crystal  space group  theory  remark  lattice constant a [Å]  experiment
B2 AuCd  Pm-3m  RPBE  the lattice has imaginary phonons at 295 K in one or more functionals  3.4318  a = 3.34 Å (CsCl type)